r²SCAN + a Boltzmann size-effect model gives orthorhombic rhodium silicide ((001)-oriented single crystal, current in the (001) plane at 90° to [010], completely diffuse boundary scattering at the surfaces) (remark: not checked against measurements; its bulk resistivity comes from a calculation that missed its lab check) a 295 K resistivity of a square nanowire, 5 nm × 5 nm cross-section of 605 μΩ cm, a 295 K resistivity of a square nanowire, 10 nm × 10 nm cross-section of 416 μΩ cm and a 295 K resistivity of a square nanowire, 20 nm × 20 nm cross-section of 325 μΩ cm.
r²SCAN predicts that nitrogen incorporated on the oxygen sublattice adjacent to tin incorporated on the gallium sublattice (N_O–Sn_Ga) in monoclinic gallium oxide (charge state 0, O site with 4 Ga neighbours at 1.87–2.07 Å and Ga site with 6 O neighbours at 1.94–2.07 Å) (remark: such values missed their lab check) has an initial-state O 1s core-level binding energy shift relative to the pristine crystal for an atom 3.1 Å from the defect center (2nd highest value among 4 inequivalent site types at that distance) of -0.04 eV, an O 1s binding energy shift from the defect-free crystal in the initial-state approximation, for one atom 3.1 Å from the defect centre (highest value of 4 site types at this distance) of 0.39 eV and an O 1s ΔBE (initial state, defective minus perfect crystal, 2-atom average at 3.7 Å from the defect center) of -0.13 eV.
r²SCAN+rVV10 on rescaled r²SCAN geometries predicts that diffusion of interstitial hydrogen in titanium trialuminide (TiAl3) [#139] (remark: not checked against measurements) has a migration energy for three-dimensional diffusion excluding zero-point energy of 0.99 eV and an Em for 3D diffusion (incl. r2SCAN ZPE) of 0.97 eV.
ωB97M-V without VV10//ωB97X-D3(BJ) predicts that gaseous SnH(NMe2) (name: (dimethylamido)hydridotin) has a permanent dipole moment of 0.86 D.